Calculated properties

| Crystal | Space group | System | Theory | Remark | Result | observed |
|---|---|---|---|---|---|---|
| GaAgZr | No. 189 | - | DFT (r2SCAN) | - | mean atomic volume 18.5 Å³/atom | - |
| NiMn2Ta3 | No. 65 | - | MACE-MPA-0 (machine-learned potential) | without LO-TO splitting | highest Γ-point phonon frequency 222 cm^-1 | - |
| V7Si | I4/mmm | - | LAK | - | mean atomic volume 13.7 Å³/atom | - |
| Co6Mn5Si | No. 71 | +4.5% equibiaxial strain in (001) | DFT (PBEsol) | - | longest Si bond length in the first coordination shell 2.524 Å; strain along the (001) plane normal -3.155 % | - |
| AlInSrS4 | No. 125 | - | DFT (PBEsol) | without LO-TO splitting | highest Γ-point phonon frequency 452 cm^-1 | - |
| potassium metatantalate | No. 65 | - | DFT (r2SCAN) | - | aggregate shear-wave velocity VS 3.235 km/s; θD from the mean sound velocity 452.6 K | KTaO3 (cubic perovskite, Pm-3m): Debye temperature 594 K (from elastic constants) |
| ordered In0.75Ga0.25N | No. 221 | - | DFT (r2SCAN) | - | mean atomic volume 12.0 Å³/atom | - |
| CaZnSiGeN4 | I-4 | +1% biaxial strain in the (001) plane | hybrid DFT (HSE06) | - | unit cell dimension a 4.911 Å; c lattice constant 7.895 Å; density 4.572 g/cm³; mean nearest-neighbor separation 1.891 Å; shortest bond length from Zn to its first coordination sphere 2.168 Å; longest Zn bond length in the first coordination shell 2.168 Å | - |
| NiN4H6O4 | No. 12 | under 2 GPa pressure | r²SCAN+rVV10 | - | longest Ni bond length in the first coordination shell 1.887 Å; ΔV/V -11.30 % | - |
| Zn2TaTi3C2 | No. 156 | - | DFT (r2SCAN) | - | density of states within about 0.2 eV of the Fermi energy 0.535 states/eV per atom; arithmetic mean of the Voigt and Reuss shear moduli 86.10 GPa; Hill Young's modulus EH 215.5 GPa; second-order elastic constant C11 304.0 GPa; second-order elastic constant C12 73.43 GPa; second-order elastic constant C13 79.65 GPa | - |
| Sc5Ge3 | P63/mcm | +1.6% uniaxial strain along [1-100] | DFT (r2SCAN) | - | mean atomic volume 20.3 Å³/atom | - |
| SnTiBa2O6 | No. 123 | - | DFT (LDA) | - | calculated min. direct gap 2.012 eV | - |